DFT results

| Formula | Symmetry | Method | Static k value |
|---|---|---|---|
| monoclinic Hf2B2O7 | P21/m | HSE | 12.9 |